PBEsol on HSE06 geometries gives a substitutional Sn atom complexed with a substitutional In atom (SnSi–InSi) in silicon (Si) (charge 0, spin 1/2, about C3v symmetry, nucleus: Si with 4 Si at 2.34 to 2.36 Å, 7.87 Å from the atom with the most spin, mean of 3 alike) a site spin magnetisation (Voronoi-cell integration) of 0.013 electrons.